Computed values

The recoil ejection of Ge from the surface of fluorinated rutile GeO2(110), with 5.6 terminal F and 5.6 bridging F per nm² (kick along the outward normal to the Ge atom, which has 4 Ge-O and 2 Ge-F bonds to the surface and lies 1.96 Å below the highest atom, 1.07 nm² cell at 0 K, one trajectory after a recoil of 17.16 eV, the departing fragment being the kicked atoms with any ligands that hung on them, less any that have broken away) was studied in r²SCAN molecular dynamics, where its total on-site magnetic moment of the departing fragment's atoms at 8.17 fs equals 0.00 Bohr magnetons, its total on-site magnetic moment of the departing fragment's atoms at 18.05 fs equals 0.00 Bohr magnetons, its total on-site magnetic moment of the departing fragment's atoms at 30.18 fs equals 0.20 Bohr magnetons, its total on-site magnetic moment of the departing fragment's atoms at 42.24 fs equals 0.23 Bohr magnetons, its total on-site magnetic moment of the departing fragment's atoms at 58.76 fs equals 0.04 Bohr magnetons and its total on-site magnetic moment of the departing fragment's atoms at 76.75 fs equals 0.27 Bohr magnetons.
The recoil ejection of HfS from the surface of reconstructed m-HfO₂(001), clean until 8.5 O per nm² were replaced by S (Hf at z_top − 1.38 Å (z_top = highest atom), HfS kicked as one unit along the outward normal with its shared ligands, bonded to the surface via 2 Hf-O, 3 Hf-S and 1 S-Hf, A = 1.06 nm², T = 0 K, 15.58 eV recoil, single trajectory, fragment = kicked atoms + ligands that went with them − any that came off) was studied in r²SCAN molecular dynamics, where its total on-site magnetic moment of the departing fragment's atoms at 127.84 fs equals 0.00 Bohr magnetons, its total on-site magnetic moment of the departing fragment's atoms at 154.84 fs equals 0.00 Bohr magnetons, its total on-site magnetic moment of the departing fragment's atoms at 196.84 fs equals 0.00 Bohr magnetons, its total on-site magnetic moment of the departing fragment's atoms at 238.84 fs equals 0.00 Bohr magnetons and its total on-site magnetic moment of the departing fragment's atoms at 289.84 fs equals 0.00 Bohr magnetons.